Simulation summary

1. Rh2As (Fm-3m): r2SCAN+rVV10 crystallographic density D_x 10.21 g/cm3, formation energy ΔE_cp relative to the most competing phases -106 meV atom⁻¹, cohesive energy of the solid 5.42 eV/atom, DOS at E_F 0.33 per eV per atom
2. δ-Pd2Al3: r2SCAN+rVV10 ΔE_f -0.79 eV/atom
3. (011)-oriented CuAl surface (Pmma): r²SCAN surface formation energy 0.93 J/m2
4. Mg6Se5S (C2/m): the study of doping limits (r2SCAN, against HSE06's band edges) n-type Fermi-level limit below E_C -0.21 eV, p-type pinning energy relative to the VBM -0.01 eV
5. CuAl3O6 (C2), (111) surface: r2SCAN+U surface formation energy 1.64 J/m2
6. KSc4As2Te3 (P6_3/mmc): r²SCAN net spin moment 0.00 μ_B/atom
7. TiNi15Cu14H16 (P4): r²SCAN crystallographic density D_x 8.33 g/cm3, formation energy ΔE_cp relative to the most competing phases 21 meV atom⁻¹, cohesive energy of the solid 3.65 eV/atom, DOS at E_F 0.30 per eV per atom
8. CaCeSc4Nb6O24 (P-1): r²SCAN net spin moment 0.00 μ_B/atom
9. (010)-oriented DyTaO4 surface (P2/c): r²SCAN surface formation energy 0.85 J/m2
10. garnet Li3La3Te2O12, ion: O, by: vacancy, directions: 1: r2SCAN (on a learned potential's structures, which DFT didn't relax again where its forces were small, with any size correction from that potential's own relaxations) activation energy for oxygen migration by the vacancy mechanism along the most favourable path 1.58 eV
11. Sr3La2Co4FeO15 (R3m): r²SCAN volume 11.1 Å^3/atom
12. Tl6W2TeO18 (P321): r2SCAN+rVV10 volume 13.2 Å^3/atom